Compound  Symmetry  System  Functional  Defect formation energy [eV]
Cd4Zn2Se5Te  Cm  neutral Cd interstitial, 36-atom cell, from the pure elements  DFT-PBEsol  1.9